compound & symmetry & functional & wavenumber of the lowest-lying optical phonon at the Brillouin zone centre (negative if imaginary) [cm⁻¹] \\
\hline
ScIn₃Ga₂As₆ & Cm, no. 8 & PET-OMAD-S+D3(BJ) (machine-learned potential) & 21.25 \\